DFT results

Formula & Space group & Functional & Result \\
\hline
ZnMnTi2O6 & #146 & r²SCAN+U & E(VB) − E(VB−1) in the spin channel of the valence-band maximum 0.04 eV \\
Tl$_{2}$PbTcCl$_{8}$ & P$\bar{1}$ & r²SCAN+rVV10 & E(VB) − E(VB−1) in the spin channel of the valence-band maximum 0.00 eV \\
SrCrAtO6 & P312 & r²SCAN & E(VB) − E(VB−1) in the spin channel of the valence-band maximum 0.10 eV \\
KAgIBr6 & P1 & r²SCAN+rVV10 & E(VB) − E(VB−1) in the spin channel of the valence-band maximum 0.42 eV \\
LiRu$_{3}$O$_{8}$ & P2$_{1}$/c & r²SCAN & E(VB) − E(VB−1) in the spin channel of the valence-band maximum 0.00 eV \\
LiAgPd$_{2}$F$_{8}$ & Cmmm & r²SCAN & E(VB) − E(VB−1) in the spin channel of the valence-band maximum 0.04 eV \\
LiCuPdO$_{4}$ & Imma & r²SCAN & E(VB) − E(VB−1) in the spin channel of the valence-band maximum 0.25 eV \\
Li$_{4}$FeSbO$_{6}$ & C2 & r²SCAN+U & E(VB) − E(VB−1) in the spin channel of the valence-band maximum 0.01 eV \\
CuCoF4 & Cmmm & r²SCAN+U & E(VB) − E(VB−1) in the spin channel of the valence-band maximum 1.07 eV; absolute VBM↑–VBM↓ separation 0.36 eV \\
KLuMnS$_{3}$ & Cmcm & r²SCAN & E(VB) − E(VB−1) in the spin channel of the valence-band maximum 0.00 eV \\
CoPaI$_{6}$ & P$\bar{3}$1m & r²SCAN+U+rVV10 & E(VB) − E(VB−1) in the spin channel of the valence-band maximum 0.00 eV \\
Sr$_{2}$MnHfO$_{6}$ & C2/m & r²SCAN+U & E(VB) − E(VB−1) in the spin channel of the valence-band maximum 0.00 eV \\
MnTiO$_{4}$ & P2/c & r²SCAN+U & E(VB) − E(VB−1) in the spin channel of the valence-band maximum 0.01 eV \\
RbBa$_{2}$PtO$_{4}$ & I4/mmm & r²SCAN & E(VB) − E(VB−1) in the spin channel of the valence-band maximum 0.00 eV \\
CeHPo & P-6m2 & r²SCAN & E(VB) − E(VB−1) in the spin channel of the valence-band maximum 0.00 eV \\
TlPbMnBr$_{5}$ & C2/c & r²SCAN+U+rVV10 & E(VB) − E(VB−1) in the spin channel of the valence-band maximum 0.08 eV \\
CsTlNiF6 & Imma & r²SCAN+U & E(VB) − E(VB−1) in the spin channel of the valence-band maximum 0.02 eV \\
LiEuB3S6 & Cc & r²SCAN & E(VB) − E(VB−1) in the spin channel of the valence-band maximum 0.00 eV; absolute VBM↑–VBM↓ separation 2.41 eV \\
CuAuF$_{5}$ & C2/c & r²SCAN+rVV10 & E(VB) − E(VB−1) in the spin channel of the valence-band maximum 0.00 eV \\
Dy$_{3}$NiAlS$_{7}$ & P6$_{3}$ & r²SCAN & E(VB) − E(VB−1) in the spin channel of the valence-band maximum 0.00 eV \\
Pb$_{2}$MnPuO$_{6}$ & C2/m & r²SCAN+U & E(VB) − E(VB−1) in the spin channel of the valence-band maximum 0.13 eV \\
Gd$_{2}$SiBr$_{2}$ & P$\bar{3}$m1 & r²SCAN+rVV10 & E(VB) − E(VB−1) in the spin channel of the valence-band maximum 0.00 eV \\
brownmillerite-type Sr$_{2}$MnGaO$_{5}$ & - & r²SCAN+U & E(VB) − E(VB−1) in the spin channel of the valence-band maximum 0.29 eV \\
BaCo$_{2}$(AsO$_{4}$)$_{2}$ & P$\bar{1}$ & r²SCAN+U & E(VB) − E(VB−1) in the spin channel of the valence-band maximum 0.01 eV \\